Simulation summary

BaCaMgAs2 in Cmc21, #36 / r2SCAN+rVV10 / formation energy -1.3 eV per atom
Ta6Ga5 in P63/mmc, #194 / r2SCAN / formation energy -0.3 eV per atom
defect chalcopyrite zinc gallium telluride / r2SCAN / formation energy -0.5 eV per atom
LaNiCuGe2 in P4/nmm / r2SCAN / formation energy -0.7 eV per atom